First-principles data

the reaction IrCp(CO)2* → Ir(CO)2* + (Cp)* on Ir(111) precovered with 5.6 CO per nm² (1.61 nm² cell) was studied in harmonic transition-state theory on rev-vdW-DF2 (remark: this method missed its lab check on clean surfaces' barriers; may be too fast, as any rise to the separated fragments isn't counted), where its log10 of the reactive sticking probability at 300 °C, assuming no blocking by the layer equals 0.0. Within r²SCAN, an O atom (bonded to 3 Zn; 2.94 Å from the defect) at interstitial H (charge +1; as a hydroxyl; nearest metals Zn at 2.3 Å, Zn at 2.4 Å, In at 2.7 Å, Zn at 2.9 Å and Zn at 3.2 Å) in In-Zn-O in the amorphous phase (In:Zn at. ratio 1:3) (remark: not checked against measurements; a learned potential made the glass; includes a lasting rearrangement of the glass; without the cell's charged background, about 0.2 eV higher per unit of positive charge; with the core hole its sign may differ) is found to have an initial-state O 1s binding energy relative to the average for oxygen in the defect-free film of -0.39 eV and an initial-state O 1s core-level binding energy shift relative to the same atom in the defect-free structure of 0.26 eV. Within r²SCAN, Sn at the coincidence interface of W(001) with TiN(001) (one solute atom per 0.80 nm², matched at 8:9 surface cells, rotated by 45°, TiN strained by -0.2% and -0.2%) (remark: this method missed its lab check; an idealized interface, with no sites tried inside the TiN) is found to have a Rice-Wang change in cleavage work per impurity atom (negative when embrittling), impurity left on the TiN side of the cleaved interface of 0.66 eV and a shift in the work of separation per unit interface area due to segregation, for cleavage leaving the solute on TiN of 0.13 J/m^2. Within r²SCAN, phosphorus replacing nitrogen adjacent to the gallium self-interstitial (P$_\text{N}$–Ga$_\text{i}$) in α-gallium nitride (total spin moment of 0 μB in the +3 charge state and 1 μB in the +2 charge state, with a metastable structure in the +2 charge state) (remark: one charge is never the lowest (negative U)) is found to have a ΔQ (+3/+2) of 1.86 amu^½ Å and a largest single-atom relaxation between charge states +3 and +2 of 0.16 Å.